DFT results

When TaFr2Cl6(111) surface [Fm-3m, No. 225] (18.0 Å thick film) is calculated with DFT (r2SCAN), the mean distance to the nearest neighbour is 2.701 Å, the distance between the film's outermost nuclei is 15.03 Å and the shortest distance between two atoms is 2.407 Å. When SnCa2Te3(11-20) surface [P-3m1, No. 164] (4.5 Å thick film) is calculated with hybrid DFT (HSE06), the mean distance to the nearest neighbour is 2.962 Å, the distance between the film's outermost nuclei is 2.514 Å and the shortest distance between two atoms is 2.888 Å. When NbZr4N4(100) surface [I4/m, No. 87] (7.1 Å thick film) is calculated with DFT (r2SCAN), the mean distance to the nearest neighbour is 2.144 Å, the distance between the film's outermost nuclei is 6.413 Å and the shortest distance between two atoms is 2.043 Å. We ran hybrid DFT (HSE06) on ZnCa2O3(110) surface [Cmc21, No. 36] (11.2 Å thick film) and found that its mean distance to the nearest neighbour is 2.055 Å, its distance between the film's outermost nuclei is 11.54 Å and its shortest distance between two atoms is 1.933 Å.